compound & space group & system & functional & remark & result \\
\hline
an adlayer of PF3 on Co/Si-terminated CoSi2(110) & - & 1.21 nm² cell & harmonic free energies on r²SCAN+rVV10//rev-vdW-DF2 & not checked against measurements; rough, and ignores reactions & equilibrium adlayer density at 200 °C in 10 Pa PF₃ 4.9 per nm²; equilibrium adlayer density at 300 °C in 10 Pa PF₃ 3.3 per nm²; equilibrium adlayer density at 400 °C in 10 Pa PF₃ 3.3 per nm² \\
clean Ru(0001) surface & - & reaction Hthd → C11H19O2* + H* (by C-H scission; Hthd = 2,2,6,6-tetramethyl-3,5-heptanedione (enol)), 1.57 nm² supercell & optB88-vdW//r²SCAN+rVV10 & not checked against measurements & reaction energy with the products still adsorbed and the surface annealed, referenced to the separated reactants -1.93 eV \\
wurtzite GaN & P63mc & As on N's site next to a vacancy of N, charge -1 & DFT (r2SCAN) & - & average Bader charge of 2 Ga atoms 3.4 Å from the defect center 1.40 e; Bader partial charge q on one nitrogen atom lying 4.1 Å from the defect center -1.62 e; average Bader charge of 2 N atoms 4.2 Å from the defect center -1.61 e; average Bader charge of 2 N atoms 4.4 Å from the defect center -1.60 e \\
Sb-doped wurtzite GaN with Sb on 33.3% of cation sites & - & σ = 0, single SQS configuration, Ga₃₂Sb₁₆N₄₈ & DFT (PBEsol) & not checked against measurements & cell length a 3.299 angstrom; lattice constant c 5.571 angstrom \\
gas-phase dissociative electron attachment e⁻ + SiH2(SiMe3) → SiH2 + SiMe3⁻ & - & - & PBE0-D3(BJ)//ωB97X-D3(BJ) & not checked against measurements & thermodynamic threshold energy at 0 K 2.00 eV \\
trigonal intermetallic Ni₂Al₃ & P3̄m1, No. 164 & (101̄2) surface plane, outer planes as cut: Al/AlNi/AlNi/Al at depths of 0.0/0.7/1.3/2.0 Å, axes: 4.0 × 4.0 × 4.9 Å & optB88-vdW//rev-vdW-DF2 & not checked against measurements & surface energy (at mid-range chemical potentials) 1.90 J/m² \\
Sc-doped wurtzite AlN with Sc on 41.7% of cation sites & - & σ = 0, monodomain, single SQS configuration, Al₂₈Sc₂₀N₄₈ & hybrid DFT (HSE06) & uncertain, as one strain is very soft; functionals disagree widely & piezoelectric charge coefficient (d33) 39.9 pm/V \\
transition state of the gas-phase oxidative addition Ru(chd)(CO)2 + NH3 → RuH(NH2)(chd)(CO)2 & - & singlet path; chd: 1,3-cyclohexadiene & ωB97X-D3(BJ) & - & breaking nitrogen–hydrogen bond distance 1.66 angstrom; MBO(N–H) for the breaking bond 0.31; Ru···N separation in the nascent bond 2.16 angstrom; Mayer bond order of the incipient Ru···N bond 0.65; Ru···H separation in the nascent bond 1.59 angstrom; Mayer bond order of the incipient Ru···H bond 0.59 \\
amorphous indium gallium zinc oxide with an atomic ratio of In:Ga:Zn = 10:1:1 & - & In atom (bonded to 5 O; 2.59 Å from the defect) at interstitial H (charge -1; as a hydroxyl; nearest metals In at 2.6 Å, In at 2.6 Å, In at 2.6 Å, In at 2.7 Å and In at 3.4 Å) & LAK on r²SCAN geometries & such values missed their lab check, which had only other elements; a learned potential made the glass; it may ionize in a larger cell; metals trap two of the electrons, and in HSE06 such forms are almost never as stable as charge +1 & ¹¹⁵In NQCC (C_Q) 216 MHz \\
gas-phase dissociative ionization e⁻ + Ni(vtms)(CO)2 → Ni(vtms)(CO)⁺ (rearranged) + CO + 2 e⁻ & - & vtms: vinyltrimethylsilane & ωB97M-V//ωB97X-D3(BJ) & not checked against measurements; far from the other functionals; the double hybrid and the other functionals disagree & thermodynamic threshold energy at 0 K 7.83 eV \\
monoclinic HfO₂ & - & Ruᵢ center, total magnetic moment 0 μB for q = 0 and 1 μB for q = -1, metastable configuration at q = 0 & HISS & a lower electronic state was found; one charge is never the lowest (negative U); such barriers missed their lab check, and real ones can be far lower & height of the crossing point above the initial-state minimum in the configuration coordinate diagram, electron capture at q = 0 0.02 eV; ΔEb for e⁻ capture (Marcus), initial charge state 0 0.01 eV \\
substitutional S on the Cu sublattice at the Σ5 (310)/[001] STGB in θ-CuAl₂ & - & 1 solute atom per 0.91 nm² & RPBE & not checked against measurements & Rice-Wang strengthening energy per solute atom (positive = strengthening, negative = embrittling), solute in its most stable site on either fracture surface -1.68 eV \\
reaction Ti(NH3)Cp2* → Ti(NH3)(Cp)* + (Cp)* on N/Ti-terminated TiN(100) & - & - & rev-vdW-DF2 & this method missed its lab check; DFT didn't follow the whole path & reaction barrier measured from the adsorbed reactant 0.41 eV \\
amorphous indium gallium zinc oxide with an atomic ratio of In:Ga:Zn = 1:3:6 & - & In atom (neighbours O at 2.09, 2.09, 2.16, 2.24, 2.24 and 2.29 Å; nearest metal Ga at 3.02 Å; 4.97 Å from the defect) at an O vacancy holding one H (charge 0; as H on metal; the missing O was bonded to 1 Ga and 2 Zn; nearest metals Ga at 1.7 Å, Zn at 1.8 Å, Zn at 2.2 Å, Zn at 2.6 Å and Ga at 3.2 Å) & LAK on r²SCAN geometries & a learned potential made the glass; this form is never the stable one in HSE06 & spin-up minus spin-down s-electron count in the atomic PAW sphere 0.003 electrons; p-projected spin density integrated over the atomic PAW sphere 0.002 electrons; nd↑ − nd↓ in the atom's PAW sphere 0.001 electrons \\
Sb on W's site in amorphous WN & - & mean over sites & RPBE on r²SCAN geometries & not checked against measurements; a learned potential made the glass; only 2 sites gave a value; sites were chosen for an easy hop of the host's atom & activation barrier for a jump into an adjacent vacant W site 0.71 eV \\
I_Ta defect 4.6 Å below the Ta(110) surface & - & - & r²SCAN+rVV10 on rescaled rev-vdW-DF2 geometries & the same calculation in rev-vdW-DF2 missed its lab check on pure metals & E_sub (I from HI(g) − ½H₂(g), Ta to Ta(s)) 1.80 eV \\
cubic Mo & Im3̄m, No. 229 & Ni_Mo center & PBEsol + defect scattering theory & - & residual resistivity increase per at.% of defects, dilute limit 6.18 μΩ cm per at.% \\
one zinc atom on an unsupported 1H-WSe₂ monolayer with two neighbouring selenium vacancies on the upper side & - & saddle-point geometry for through-sheet diffusion & r²SCAN+rVV10 & - & vertical displacement from the sheet midplane, upward positive -1.38 angstrom; net Bader charge of Zn 0.36 e; Hirshfeld atomic spin moment, Zn 0.00 μB; spin moment of the whole cell (N↑ − N↓) 0 μB; r_min(Zn–Se) 2.17 angstrom; r_min(Zn–W) 2.39 angstrom \\
gaseous Cu(SiH2I) & - & - & ωB97X-D3(BJ) & - & electric dipole moment 4.65 D \\
surface reaction cyclo[CH₂CH₂CH₂CH₂CH](ads) → cyclo[CH₂CH₂CH₂CHCH](ads) + H(ads) on CoAl(110) with mixed Al/Co termination & - & - & RPBE//rev-vdW-DF2 & - & reaction barrier measured from the adsorbed reactant 0.07 eV \\
O interstitial in a TiN(001)/amorphous ZrO₂/TiN(001) stack with 5.2 additional O per nm² & - & in the electrode, 2.3 Å from interface 1, 8.6×10¹³ cm⁻² & LAK & one site in one model; the defect moves or rebonds away from this site; includes a wider rearrangement of the stack; not checked against measurements & formation energy at the Fermi energy of the electrode, using the O₂ molecule as the chemical potential reference 0.04 eV \\
dissociation of adsorbed CH₂CH into CH₂C* and H* on Al-terminated RuAl(100) & - & - & rev-vdW-DF2 & this method missed its lab check & reaction barrier measured from the adsorbed reactant 0.97 eV \\
gaseous LuH & - & name: lutetium monohydride & r²SCAN-D4//ωB97X-D3(BJ) & not checked against measurements & vertical ionization potential 6.53 eV; adiabatic ionization energy 6.51 eV \\
hydroxylated monoclinic ZrO₂(1̄11) facet bearing 4.5 bridging OH groups per square nanometer & - & reaction O-H* + Hf(NO3)4 → O-Hf(NO3)3* + HNO3, 1.33 nm² supercell & r²SCAN+rVV10 & this method missed its lab check on barriers; a higher saddle may lie on the way; a lower path may exist; the saddle may be that of another motion & TS energy relative to separated reactants -2.05 eV \\
Ga-doped tetragonal (P42/nmc) Hf₀.₇₅Zr₀.₂₅O₂ with Ga on 6.25% of cation sites and compensating vacancies on 1.56% of O sites & - & σ = 0, single SQS configuration, Hf₂₃Zr₇Ga₂O₆₃ & DFT (r2SCAN) & not checked against measurements; the tetragonal cell is distorted, and is tetragonal only on average; the atoms moved further after the cell was relaxed, which leaves some stress & calculated E_gap (counting any defect levels) 4.62 eV \\
CH₃C(CH₃)N* → CH₃C(CH₂)N* + H* on Al/Ni-terminated NiAl(110) & - & - & optB88-vdW//rev-vdW-DF2 & the same calculation in rev-vdW-DF2 missed its lab check & reaction barrier measured from the adsorbed reactant 1.03 eV \\
aqueous reaction H3FO6Si4 (SMILES F[Si]12O[SiH]3O[SiH](O[SiH](O3)O1)O2) + H3PO4 → H6FO10PSi4 (SMILES O=P(O)(O)O[Si]1(F)O[SiH]2O[SiH](O)O[SiH](O2)O1) & - & 1 molar in pure water, molecules treated as undissociated, explicit solvent omitted & r²SCAN-D4/SMD//B3LYP-D4 & checked against only a few measurements & free-energy change ΔG from reactants to products at 25 °C -58.6 kJ mol⁻¹ \\
gaseous Mo(EtCp)(CO) & - & name: carbonyl(ethylcyclopentadienyl)molybdenum & PBE0-D3(BJ)//ωB97X-D3(BJ) & - & vertical ionization potential 6.44 eV; adiabatic ionization energy 6.22 eV \\
gas-phase dissociative ionization e⁻ + PH2(SiMe3) → PH2 + SiMe3⁺ + 2 e⁻ & - & - & CCSD(T)//ωB97X-D3(BJ) & not checked against measurements & thermodynamic threshold energy at 0 K 9.47 eV \\
gaseous Zn(NHtBu)⁻ & - & singlet, anion of: (tert-butylamido)zinc & ωB97X-D3(BJ) & - & Hirshfeld charge on Zn -0.41 e; Hirshfeld charge on the tert-butylamido ligand -0.58 e \\
on Rh(211), the step Rh(cyclo-CCHCHCHCH)(CO)₂(a) → Rh(CO)₂(a) + cyclo-CCHCHCHCH(a) & - & - & harmonic transition-state theory on optB88-vdW//rev-vdW-DF2 & the same calculation in rev-vdW-DF2 missed its lab check on barriers; the saddle has no imaginary mode on a rigid slab; the barrier may be too low, as DFT didn't follow the whole path & base-10 logarithm of the forward reaction rate constant in s⁻¹ at 200 °C 4.5; base-10 logarithm of the forward reaction rate constant in s⁻¹ at 300 °C 5.9; base-10 logarithm of the forward reaction rate constant in s⁻¹ at 400 °C 7.0; log10 of the reverse reaction rate per site in s⁻¹ at unit coverages and 300 °C 5.2 \\
a single Zn adatom on bare α-quartz SiO2(0001), closed by siloxane bridges & - & - & transition-state theory on PBEsol & the same calculation in r2SCAN+rVV10 missed its lab check on barriers; the prefactor is assumed, and may be tenfold off; only a scale, as the barrier is under 3 kT & single-path hopping rate in the second most favourable direction at 25 °C 5.1e+12 s⁻¹; single-path hopping rate in the second most favourable direction at 100 °C 6.7e+12 s⁻¹; single-path hopping rate in the second most favourable direction at 250 °C 9.8e+12 s⁻¹; single-path hopping rate in the second most favourable direction at 400 °C 1.3e+13 s⁻¹ \\